Computed values

r²SCAN+rVV10 gives a surface Hf atom (bonded to 6 O, and to N of the adsorbate; 1.5 Å below the adsorbate-free surface's top heavy atom) beside the adsorbed product of the step O-W(NtBu)2(NMe2)* + H2O → O-W(NtBu)2(OH)* + HNMe2 (earlier: W(NtBu)2(NMe2)2 binds at O-H and loses NMe2 as HNMe2) on monoclinic HfO2(-111) hydroxylated to 2.3 bridged and 2.3 terminal OH groups/nm² (at a coverage of 0.76/nm²) (remark: the product may have lower forms) a distance from Hf to its nearest bonded O neighbour of 2.08 Å, a longest Hf–O bond of 2.24 Å and a Hf–N bond length to the adsorbate of 2.32 Å.